* amorphous InGaZnO4 with 6.9 OH per nm², band of the twist of SiH2 bonded to two O (mixed with the bend of OH bonded to two Zn; one mode per cell) at the reacting site after the step O-H* + O-SiH3* → (O)2SiH2* + H2 (earlier: SiH3(NiPr2) binds at O-H and loses NiPr2 as HNiPr2), 1.2 nm² cell: DFT (PBEsol) (remark: not checked against measurements; one small patch, and a learned potential made the glass; the product may have lower forms) infrared intensity (per cell, field normal to the surface) 0.2 km/mol
* θ-aluminium oxide, Ga–F defect pair (Ga$_{\mathrm{Al}}$–F$_{\mathrm{O}}$), charge 0, spin 1/2, on the Al site with 4 O at a mean 1.77 Å and the O site with 3 Al at a mean 1.83 Å, about Cs symmetry, nucleus: F with 2 Al at 1.85 Å, part of the defect, 2.21 Å from the atom with the most spin: hybrid DFT (HSE06) (remark: this charge is never the stable one; in a test radical the isotropic part was over 25% off the all-electron value) principal ¹⁹F hyperfine value (smallest in size) 1372 MHz, principal ¹⁹F hyperfine value (middle in size) 1373 MHz, principal ¹⁹F hyperfine value (largest in size) 1703 MHz, core-polarization part of the isotropic ¹⁹F hyperfine coupling -48.1 MHz
* Mo (space group Im-3m), cleavage through a sheet of Sn on Mo sites in the (100) plane, 2.52 Sn per nm² or 1 per 4 primitive cells of the plane, neutral cell, cut between atomic planes 1.58 Å apart: DFT (r2SCAN) (remark: not checked against measurements; r2SCAN probably overstates the clean faces' magnetism) change in the rigid work of separation per Sn atom (from the pure crystal's) -2.80 eV, peak traction (in rigid separation) 37.2 GPa, relative change in the peak traction (from the pure crystal's) -13.2 %
* polar orthorhombic Hf$_{0.5}$Zr$_{0.5}$O$_2$ (space group Pca2_1) with 6.25% of the cations replaced by Al and 6.25% by P, stress-free, one quasi-random Hf14Zr14Al2P2O64 cell, single domain, axis 1 the long one and 3 along the polarization as counted from fluorite: DFT (r2SCAN) (remark: not checked against measurements) elastic constant C44 76 GPa, elastic constant C55 53 GPa, elastic constant C66 74 GPa
* amorphous Al$_2$O$_3$ sandwiched between TiN(001) electrodes with 5.2 additional O atoms/nm², N atom (bonded to 6 Ti at 2.10 to 2.15 Å; 3.0 Å from the defect's centre; 2.2 Å into the electrode from the electrode's other outer plane) at an N vacancy (4.3 Å into the electrode from the electrode's outer plane) in a stack: r2SCAN ΔSCF (remark: atoms' shifts narrowly missed their lab check; one small model of the interface; the stack has a lower, rebuilt form) core-level N 1s binding-energy shift (relative to the same atom without the defect) 0.10 eV
* Si$_2$H$_6$* → SiH$_3$SiH$_2$* + H* on Si-terminated IrSi(011) (b < a < c) with 5.1 F nm⁻² preadsorbed, 1.57 nm² cell: harmonic transition-state theory on optB88-vdW//rev-vdW-DF2 (remark: the same calculation in rev-vdW-DF2 missed its lab check on clean surfaces' barriers; a bond is so stretched that an adsorbate may be little more than its pieces) log10 of the backward rate constant in s⁻¹ (300 °C, per site at unit coverages) -0.2
* WS2, recoiling W atom, 2H polytype, bonded to 6 S, 150-atom cell at 0 K, at r2SCAN+rVV10's lattice, kicked along [1 -0.71 -0.29 -0.73], 24° from pointing at a bonded neighbour, on a line that passes 1.0 Å from the S atom 2.2 Å ahead: r2SCAN molecular dynamics (remark: not checked against measurements; from the kinematics of one head-on collision with a free atom) minimum Xe ion energy to give the threshold recoil (for any lasting damage) 18.5 eV, minimum electron energy to give the threshold recoil (for any lasting damage) 832 keV
* monoclinic HfO2 (space group P21/c), Al on Hf's site next to interstitial Cu, charge -2: DFT (r2SCAN) Bader charge of O (one atom 1.5 Å from the defect's centre) -1.39 e, Bader charge of O (one atom 1.8 Å from the defect's centre) -1.31 e, Bader charge of O (one atom 2.2 Å from the defect's centre) -1.39 e, Bader charge of O (one atom 2.3 Å from the defect's centre) -1.45 e, Bader charge of O (mean over 2 atoms 3.0 Å from the defect's centre) -1.44 e, Bader charge of Hf (one atom 3.0 Å from the defect's centre) 2.46 e